Computed values

| formula | symmetry | measured | theory | remark | formation energy per atom [eV/atom] |
|---|---|---|---|---|---|
| PtCo3Si2 | Pmc21, no. 26 | - | MACE-MPA-0 (machine-learned potential) | - | -0.5 |
| ordered In0.8Al0.1Ga0.1As | Cm, no. 8 | - | DFT (r2SCAN) | - | -0.4 |
| TaNiGa | I4mm, no. 107 | - | DFT (LDA) | doubtful: it includes the strain energy of another functional's geometry | -0.3 |
| LaFe2PN | Cmcm, no. 63 | - | DFT (r2SCAN) | - | -0.7 |
| ordered K0.75Rb0.25Cl2F | I4/mmm, no. 139 | - | PET-MAD-S 1.6+D3(BJ) (machine-learned potential) | - | -1.6 |
| TaNi2Te3 | P21/m | - | MACE-MPA-0 (machine-learned potential) | doubtful: it includes the strain energy of another functional's geometry | -0.4 |
| Nb12Ga6B5C | P-31m | - | SevenNet-l3i5 (machine-learned potential) | - | -0.5 |
| BaCoNiP2 | I-4m2, no. 119 | - | DFT (PBEsol) | - | -0.9 |
| α-quartz silica | P3221, no. 154 | formation enthalpy = -910.94 kJ/mol, or -3.1471 eV/atom (alpha, 298 K) | DFT (r2SCAN) | - | -3.1 |
| TiPtCu2 | P21/m, no. 11 | - | SCAN+rVV10 | doubtful: it includes the strain energy of another functional's geometry | -0.6 |
| Pb4SnSSe4 | R3m | - | rev-vdW-DF2 | doubtful: it includes the strain energy of another functional's geometry | -0.6 |
| PdV2S2Se4 | C2/m, no. 12 | - | rVV10 | - | -0.6 |